First-principles data

When Bi<sub>8</sub>Pt<sub>7</sub>FeRu<sub>8</sub> (#225) is calculated with PBE, the net magnetic moment μ is 0.00 μB per atom. When NiCs<sub>4</sub>Ge<sub>2</sub>O<sub>7</sub> (#2) is calculated with PBE+U, the net magnetic moment μ is 0.00 μB per atom. We ran PBEsol on Ni<sub>5</sub>Pd<sub>3</sub> (#10) and found that its net magnetic moment μ is 0.56 μB per atom. We ran AM05 on TaRuCa<sub>2</sub>O<sub>6</sub> (#87) and found that its net magnetic moment μ is 0.10 μB per atom.